* gas-phase reaction Mo(MeCp)(CO)(NO) + Si(CH3)(OSiH3)3 → Mo(Si(OSiH3)3)(MeCp)(CH3)(CO)(NO), second reactant: a molecular model of a methyl; surface modeled: a low-k organosilicate: PBE0-D3(BJ)//ωB97X-D3(BJ) (remark: not checked against measurements; the path may end in a higher isomer of the product) reaction enthalpy ΔH_r (298 K) -73.3 kJ mol⁻¹
* the gas-phase abstraction MoHCp(CO)3 + O → MoCp(CO)3 + OH: PW6B95-D3(BJ)//ωB97X-D3(BJ) (remark: the same calculation in ωB97M-V missed its lab check on transition metals' reaction enthalpies) reaction enthalpy ΔH_r (298 K) -144.7 kJ mol⁻¹
* gas-phase formation of W(CH3)5Cl and SiH2ClCH3 from W(CH3)6 and SiH2Cl2 via ligand exchange: ωB97M-V//ωB97X-D3(BJ) (remark: not checked against measurements) reaction enthalpy ΔH_r (298 K) -65.8 kJ mol⁻¹, ΔG_rxn (100 °C, 1 bar) -68.6 kJ mol⁻¹, ΔG_rxn (200 °C, 1 bar) -69.1 kJ mol⁻¹, ΔG_rxn (300 °C, 1 bar) -69.6 kJ mol⁻¹, ΔG_rxn (400 °C, 1 bar) -70.0 kJ mol⁻¹
* formation of Ga(CH2)(CH3)2 and NH3 from Ga(CH3)3 and NH2 via gas-phase abstraction: r²SCAN-D4//ωB97X-D3(BJ) reaction enthalpy ΔH_r (298 K) -32.4 kJ mol⁻¹
* gas-phase formation of Al(CH3)I2 and CH4 from Al(CH3)2I and HI by protonolysis: PBE0-D3(BJ)//ωB97X-D3(BJ) reaction enthalpy ΔH_r (298 K) -147.1 kJ mol⁻¹
* gas-phase ligand exchange MoO2(acac)2 + SiH2I2 → MoO2(acac)I + SiH2IOC(CH3)(CHC(CH3)(O)), acac: acetylacetonate: r²SCAN-D4//ωB97X-D3(BJ) (remark: not checked against measurements) reaction enthalpy ΔH_r (298 K) 21.9 kJ mol⁻¹
* the gas-phase protolysis Nb(CH3O)5 + HCOOH → Nb(CH3O)4(HCOO) + CH3OH: ωB97M-V//ωB97X-D3(BJ) (remark: this method missed its lab check on transition metals' reaction enthalpies) reaction enthalpy ΔH_r (298 K) -46.7 kJ mol⁻¹, ΔG_rxn (100 °C, 1 bar) -40.4 kJ mol⁻¹, ΔG_rxn (200 °C, 1 bar) -39.0 kJ mol⁻¹, ΔG_rxn (300 °C, 1 bar) -37.7 kJ mol⁻¹, ΔG_rxn (400 °C, 1 bar) -36.4 kJ mol⁻¹
* gas-phase formation of SiBr3CH3 and Ga(CH3)2Br from SiBr4 and Ga(CH3)3 via ligand exchange: ωB97M-V//ωB97X-D3(BJ) (remark: not checked against measurements) reaction enthalpy ΔH_r (298 K) -98.6 kJ mol⁻¹, ΔG_rxn (100 °C, 1 bar) -103.6 kJ mol⁻¹, ΔG_rxn (200 °C, 1 bar) -105.5 kJ mol⁻¹, ΔG_rxn (300 °C, 1 bar) -107.5 kJ mol⁻¹, ΔG_rxn (400 °C, 1 bar) -109.5 kJ mol⁻¹